bare TiN(100) versus amorphous Si3N4 with 4.3 NH2 and 4.3 NH per nm², initial uptake of tricarbonyl(trimethylenemethane)ruthenium after the inhibitor HCOOH (100 Pa; a layer with a one-molecule gap in each cell wherever it stays), precursor at 10 Pa by transition-state theory on r2SCAN+rVV10 (no better than guessing on published processes) (remark: this method missed its lab check on sticking probabilities; first steps on ideal surfaces, not a film's selectivity; one patch of a glass that a learned potential made; the limits are for a further step that takes 1 s or no time; the slab has a lower form; this approach missed its lab check on selectivity; uptake on Si3N4 may be too low; uptake on TiN(100) may be too low) => lower limit of log10 of the uptake rate on TiN(100) over that on Si3N4 (150 °C) -3.2, lower limit of log10 of the uptake rate on TiN(100) over that on Si3N4 (250 °C) -3.1, lower limit of log10 of the uptake rate on TiN(100) over that on Si3N4 (350 °C) -2.9, upper limit of log10 of the uptake rate on TiN(100) over that on Si3N4 (150 °C) 5.8, upper limit of log10 of the uptake rate on TiN(100) over that on Si3N4 (250 °C) 4.3, upper limit of log10 of the uptake rate on TiN(100) over that on Si3N4 (350 °C) 3.3